Calculated properties

Q: What does r²SCAN+rVV10 give for a full inhibitor layer of (dimethylamino)trimethylsilane (bound by SiMe3(NMe2) → SiC3H9* + C2H6N*, opening a bond of the surface) on dehydrated amorphous SiO2 with 1.4 free OH groups per nm² and strained, exposed Si atoms (1.45 nm² supercell, coverage of 0.7 molecules/nm²) (remark: one more molecule would fit; one patch of a glass that a learned potential made; the slab has a lower form)?
A: The covered area fraction (van der Waals spheres) is 0.36, the widest opening diameter is 7.0 Å and the mean vertical distance from the surface to the molecules' topmost atoms is 3.1 Å.

Task: estimate the r²SCAN+rVV10 result for an inhibitor layer of pyridine (bound by pyridine → C5H4N* + ½ H2) on bare Mo(110) slab (1.54 nm² supercell, coverage of 0.7 molecules/nm²).
Answer: covered area fraction (van der Waals spheres) 0.21, widest opening diameter 8.8 Å and mean vertical distance from the surface to the molecules' topmost atoms 2.9 Å

Q: What does r²SCAN+rVV10 give for a full inhibitor layer of butanal (bound by butanal → C4H8O*, opening a bond of the surface) on amorphous Si3N4 with surface densities of 4.3 NH2 and 4.3 NH per nm² (1.16 nm² supercell, coverage of 0.9 molecules/nm²) (remark: one more molecule would fit; one patch of a glass that a learned potential made; the slab has a lower form; this layer may not form)?
A: The covered area fraction (van der Waals spheres) is 0.18, the widest opening diameter is 9.6 Å and the mean vertical distance from the surface to the molecules' topmost atoms is 5.4 Å.

Q: What does r²SCAN+rVV10 give for an inhibitor layer of trichloro(propyl)silane (bound by Si(nPr)Cl3 + H* → SiC3H7Cl2* + HCl) on OH-terminated amorphous Al2O3 (7.2 OH nm⁻²) (1.11 nm² supercell, coverage of 0.9 molecules/nm²) (remark: one patch of a glass that a learned potential made; the slab has a lower form)?
A: The covered area fraction (van der Waals spheres) is 0.35, the widest opening diameter is 6.6 Å and the mean vertical distance from the surface to the molecules' topmost atoms is 3.4 Å.

Q: What does r²SCAN+rVV10 give for an inhibitor layer of pentanenitrile (bound by BuCN → C5H8N* + ½ H2) on bare TiN(100) (1.78 nm² cell, 0.6 molecules per nm²)?
A: The covered area fraction (van der Waals spheres) is 0.20, the widest opening diameter is 9.9 Å and the mean vertical distance from the surface to the molecules' topmost atoms is 4.2 Å.

Task: estimate the r²SCAN+rVV10 result for an inhibitor layer of CF3C2H4SH (bound by CF3C2H4SH → C3H4SF3* + ½ H2) on bare W(110) slab (1.48 nm² supercell, coverage of 0.7 molecules/nm²) (remark: its electronic state is in doubt).
Answer: covered area fraction (van der Waals spheres) 0.17, widest opening diameter 9.4 Å and mean vertical distance from the surface to the molecules' topmost atoms 6.0 Å

Task: estimate the r²SCAN+rVV10 result for a full inhibitor layer of aniline (bound by aniline → C6H6N* + ½ H2) on Ru(0001) surface covered by a quarter monolayer of oxygen on hcp sites in a (2×2) pattern (1.76 nm² supercell, coverage of 4.0 molecules/nm²) (remark: some protons have moved).
Answer: covered area fraction (van der Waals spheres) 0.94, widest opening diameter 1.1 Å and mean vertical distance from the surface to the molecules' topmost atoms 4.9 Å

Q: What does r²SCAN+rVV10 give for an inhibitor layer of methoxytrimethylsilane (bound by SiMe3(OMe) + H* → SiC3H9* + CH4O) on OH-terminated amorphous HfO2 (6.7 OH nm⁻²) (1.19 nm² supercell, coverage of 0.8 molecules/nm²) (remark: one patch of a glass that a learned potential made)?
A: The covered area fraction (van der Waals spheres) is 0.25, the widest opening diameter is 9.1 Å and the mean vertical distance from the surface to the molecules' topmost atoms is 3.9 Å.

Q: What does r²SCAN+rVV10 give for an inhibitor layer of aniline (bound by aniline → C6H6N* + ½ H2) on bare Cu(100) slab (1.01 nm² supercell, coverage of 1.0 molecules/nm²)?
A: The covered area fraction (van der Waals spheres) is 0.37, the widest opening diameter is 7.1 Å and the mean vertical distance from the surface to the molecules' topmost atoms is 3.0 Å.